| crystal | case | method | remark | ⁶⁹Ga principal hyperfine coupling constant (smallest in magnitude) [MHz] | ⁶⁹Ga principal hyperfine coupling constant (second largest in magnitude) [MHz] | ⁶⁹Ga principal hyperfine coupling constant (largest in magnitude) [MHz] |
|---|---|---|---|---|---|---|
| GaN | Zn–F complex (Zn(Ga)–F(N)), charge 0, spin 1/2, about C1 symmetry, nucleus: Ga with 4 N at 1.94 to 1.95 Å, 3.15 Å from the atom with the most spin | HSE06 | this charge is never the stable one; the isotropic part lacks core polarization | 67.2 | 67.7 | 76.6 |